DFT results

| Crystal | Space group | System | Theory | Remark | Result |
|---|---|---|---|---|---|
| ordered Sc0.5Ga0.5N | P3m1 | - | GGA-PBE | - | lowest optical phonon at the zone centre (negative if imaginary) 143.6 cm⁻¹; mean electronic relative permittivity 6.608; long-wavelength refractive index (mean over directions) 2.571; birefringence (extraordinary less ordinary index) -0.050 |
| Sc3In2N5 | R-3m | +1.5% biaxial strain in the (0001) plane | MACE-MPA-0+D3(BJ) (machine-learned potential) | - | lowest optical phonon at the zone centre (negative if imaginary) 75.04 cm⁻¹ |
| intermetallic InAl2 | I4/mmm | - | PET-OMAD-S (machine-learned potential) | - | lowest optical phonon at the zone centre (negative if imaginary) 35.33 cm⁻¹ |
| MnO | P42/mmc | - | GGA-PBEsol | not the ground state | lowest optical phonon at the zone centre (negative if imaginary) 202.3 cm⁻¹ |
| YScGaN3 | P3m1 | on the lattice of YScInN3 | LDA | - | lowest optical phonon at the zone centre (negative if imaginary) 13.49 cm⁻¹; mean electronic relative permittivity 9.997 |
| AgScTa2O7 (silver scandium tantalum oxide) | P4/mmm | - | MACE-MPA-0+D3(BJ) (machine-learned potential) | - | lowest optical phonon at the zone centre (negative if imaginary) -277.3 cm⁻¹ |
| intermetallic AgNiAl2 | R3m | - | EAM (force field) | doubtful: it relaxed to a cell whose proportions differ from the given one's by over 8% | lowest optical phonon at the zone centre (negative if imaginary) 73.43 cm⁻¹ |
| Hf3Ti3Al6C10 (hafnium titanium aluminum carbide) | P-3m1 | - | PET-OMat-S (machine-learned potential) | - | lowest optical phonon at the zone centre (negative if imaginary) 54.85 cm⁻¹ |
| Cd4SeSTe2 | Pm | - | GGA-PBEsol | - | lowest optical phonon at the zone centre (negative if imaginary) 21.53 cm⁻¹ |
| Ti3WGe3Si5 | P2 | - | PET-OMAD-S (machine-learned potential) | - | lowest optical phonon at the zone centre (negative if imaginary) 101.8 cm⁻¹ |
| intermetallic TiTaRuPt | Pmmm | - | PET-OMat-S (machine-learned potential) | - | lowest optical phonon at the zone centre (negative if imaginary) 89.20 cm⁻¹ |
| Bi2PbTiO6 (bismuth lead titanium oxide) | Pmm2 | - | MACE-MPA-0 (machine-learned potential) | - | lowest optical phonon at the zone centre (negative if imaginary) -160.7 cm⁻¹ |
| Zn6S2Se3Te | P3m1 | - | MACE-MPA-0 (machine-learned potential) | - | lowest optical phonon at the zone centre (negative if imaginary) 28.04 cm⁻¹ |
| SrAg4PbO4 (strontium silver lead oxide) | C2 | - | MACE-MPA-0 (machine-learned potential) | - | lowest optical phonon at the zone centre (negative if imaginary) 34.07 cm⁻¹ |
| NaMgAs (sodium magnesium arsenide) | P4/nmm | at a pressure of 0.5 GPa | GGA-PBEsol | - | lowest optical phonon at the zone centre (negative if imaginary) 89.78 cm⁻¹ |
| ordered Hf0.25Zr0.75N | R-3m | - | PET-OMat-S (machine-learned potential) | - | lowest optical phonon at the zone centre (negative if imaginary) 97.26 cm⁻¹ |